Computed values

At the PBEsol on HSE06 geometries level, the (Sr_Hf + F_O) complex in monoclinic hafnium oxide (charge 0, spin 1/2, on the O site with 3 Hf at a mean 2.08 Å, about C1 symmetry, nucleus: O with 2 Hf at 2.03 to 2.10 Å, 1 O at 2.09 Å and 1 Sr at 2.37 Å, with the most spin) (remark: this charge is never the stable one) shows an isotropic ¹⁷O hyperfine coupling a of -36.3 MHz, an axial ¹⁷O hyperfine coupling b (A∥ = a + 2b) of -76.2 MHz, a quadrupole coupling eQVzz/h of ¹⁷O of -7.21 MHz and a net spin on the atom (in its Voronoi cell) of 0.482 electrons.
At the r²SCAN on HSE06 geometries level, Pt on Al's site in alpha-Al2O3 in R-3c (charge +2, spin 1/2, about C1 symmetry, nucleus: O with 3 Al at 1.87 to 2.02 Å and 1 Pt at 1.96 Å, 1.96 Å from the atom with the most spin, mean of 2 alike) (remark: in a test radical the isotropic part was over 25% off the all-electron value) shows an isotropic ¹⁷O hyperfine coupling a of -7.07 MHz and an axial ¹⁷O hyperfine coupling b (A∥ = a + 2b) of -8.57 MHz.
According to hybrid DFT (HSE06), the (Ta_Zr + Hf_Zr) complex in monoclinic zirconia in P2₁/c (charge 0, spin 1/2, about C1 symmetry, nucleus: O with 1 Ta at 2.12 Å, 1 Hf at 2.16 Å and 2 Zr at 2.26 to 2.28 Å, 2.12 Å from the atom with the most spin) has an isotropic ¹⁷O hyperfine coupling a of 1.53 MHz, an axial ¹⁷O hyperfine coupling b (A∥ = a + 2b) of -2.85 MHz, a quadrupole coupling eQVzz/h of ¹⁷O of 1.15 MHz, a field-gradient asymmetry η of 0.81, a net spin on the atom (in its Voronoi cell) of 0.030 electrons and a net p spin on the atom (in its PAW sphere) of 0.003 electrons.
At the PBEsol on HSE06 geometries level, Ni_Hf in HfSiO₄ (hafnium silicate) in I4₁/amd (charge -1, spin 3/2, about Cs symmetry, nucleus: O with 1 Si at 1.62 Å, 1 Ni at 2.13 Å and 1 Hf at 2.21 Å, 2.13 Å from the atom with the most spin) shows an isotropic ¹⁷O hyperfine coupling a of -19.2 MHz, an axial ¹⁷O hyperfine coupling b (A∥ = a + 2b) of -4.29 MHz, a quadrupole coupling eQVzz/h of ¹⁷O of 3.60 MHz and a net spin on the atom (in its Voronoi cell) of 0.071 electrons.
According to hybrid DFT (HSE06), the (Li_Zn + Cu_Zn) complex in ZnO (zinc oxide) (charge 0, spin 1, about Cs symmetry, nucleus: O with 1 Cu at 1.92 Å and 3 Zn at 1.98 to 2.00 Å, 1.92 Å from the atom with the most spin) has an isotropic ¹⁷O hyperfine coupling a of -4.49 MHz, an axial ¹⁷O hyperfine coupling b (A∥ = a + 2b) of 3.96 MHz, a quadrupole coupling eQVzz/h of ¹⁷O of 1.03 MHz, a field-gradient asymmetry η of 0.21, a net spin on the atom (in its Voronoi cell) of 0.090 electrons and a net s spin on the atom (in its PAW sphere) of 0.002 electrons.
According to DD-PBE0 on HSE06 geometries, Sc_Ge in rutile germanium dioxide in P4₂/mnm (charge 0, spin 1/2, about Cs symmetry, nucleus: O with 2 Ge at 1.82 to 1.84 Å and 1 Sc at 2.02 Å, 2.86 Å from the atom with the most spin, mean of 2 alike) has an isotropic ¹⁷O hyperfine coupling a of -3.06 MHz, an axial ¹⁷O hyperfine coupling b (A∥ = a + 2b) of -3.40 MHz and a net spin on the atom (in its Voronoi cell) of 0.017 electrons.
At the DD-PBE0 on HSE06 geometries level, the (N_O + Al_Y) complex in cubic yttrium oxide (charge +2, spin 1/2, on the Y site with 6 O at a mean 2.28 Å, about C1 symmetry, nucleus: O with 3 Y at 2.18 to 2.20 Å, 2.99 Å from the atom with the most spin) shows an isotropic ¹⁷O hyperfine coupling a of -6.53 MHz, an axial ¹⁷O hyperfine coupling b (A∥ = a + 2b) of -3.43 MHz, a quadrupole coupling eQVzz/h of ¹⁷O of 0.95 MHz and a net spin on the atom (in its Voronoi cell) of 0.020 electrons.
According to r²SCAN on HSE06 geometries, the (Ga_Hf + Ga_Hf) complex in HfZrO₄ (HZO) in Pc (polar orthorhombic phase, Hf and Zr in alternate (001) planes, charge -1, spin 1/2, about C1 symmetry, nucleus: O with 1 Ga at 1.90 Å, 1 Zr at 2.16 Å and 1 Hf at 2.23 Å, 2.88 Å from the atom with the most spin) (remark: this charge is never the stable one; in a test radical the isotropic part was over 25% off the all-electron value) has an isotropic ¹⁷O hyperfine coupling a of -7.10 MHz and an axial ¹⁷O hyperfine coupling b (A∥ = a + 2b) of -6.22 MHz.
At the r²SCAN on HSE06 geometries level, the (V_O + Ga_Mg) complex in MgO (magnesium oxide) (charge 0, spin 1/2, about C4v symmetry, nucleus: O with 6 Mg at 2.10 to 2.12 Å, 3.5 Å from the atom with the most spin, mean of 4 alike) (remark: in a test radical the isotropic part was over 25% off the all-electron value) shows an isotropic ¹⁷O hyperfine coupling a of -4.91 MHz and an axial ¹⁷O hyperfine coupling b (A∥ = a + 2b) of -1.04 MHz.